Compound & Space group & Case & Functional & Remark & Surface energy [J/m^2] \\
\hline
Ca$_2$Rh$_2$Sb & C2/c & (100) slab, 19.2 Å film & MACE-MPA-0 (machine-learned potential) & - & 0.9 \\
Sr$_2$PtZn & P2$_1$/m & (100) slab, 17.3 Å film & r2SCAN+SOC & - & 0.6 \\
NbVRu$_2$ & P4/mmm & (110) slab, 8.2 Å film & PET-MAD-S 1.6 (machine-learned potential) & - & 2.7 \\
titanium(II) telluride (TiTe) & Pnma & (110) slab, 9.7 Å film & HSE06 & doubtful: it includes the strain energy of another functional's geometry & 1.1 \\
RhPt & R-3m & (10-11) surface, 7.0 Å film & PBEsol & - & 2.4 \\
Co4PdNi & P-6m2 & (11-20) surface, 7.6 Å film & EAM (force field) & - & 2.0 \\
Ta$_5$Pd & P4/mmm & (110) slab, 7.0 Å film & HSE06 & doubtful: it includes the strain energy of another functional's geometry & 2.6 \\
In2SeS & P2/m & (100) surface, 9.3 Å film & HSE06 & doubtful: it includes the strain energy of another functional's geometry & 0.5 \\
Ca6O5F & C2/m & (010) surface, 15.2 Å film & HISS & doubtful: it includes the strain energy of another functional's geometry & 0.8 \\
Sr$_3$Ca$_5$ & R$\bar{3}$m & (11$\bar{2}$0) slab, 4.0 Å film & r2SCAN & - & 0.5 \\
ZrCuSi2 & P4/nmm & (100) surface, 5.5 Å film & LDA & doubtful: it includes the strain energy of another functional's geometry & 2.2 \\
Hf$_2$Co$_2$Zn & Immm & (100) slab, 8.0 Å film & mBEEF & doubtful: it includes the strain energy of another functional's geometry & 2.0 \\
K3NbSe2Te2 & Fmm2 & (110) surface, 16.2 Å film & optPBE-vdW & doubtful: it includes the strain energy of another functional's geometry & 0.3 \\
ScNb2B4 & Immm & (010) surface, 6.7 Å film & r2SCAN+rVV10 & - & 4.1 \\
Al$_5$Si & P$\bar{6}$2m & (10$\bar{1}$0) slab, 4.2 Å film & LDA & - & 1.1 \\
Hf$_2$AlSi$_2$ & Immm & (100) slab, 9.6 Å film & HSE06 & doubtful: it includes the strain energy of another functional's geometry & 1.8 \\